DFT results

- Sn₅Te₇ [C2/m, monoclinic], Brᵢ defect: r2SCAN+rVV10 (remark: for that concentration alone, with the framework broken) binding energy of one added Br atom 0.09 eV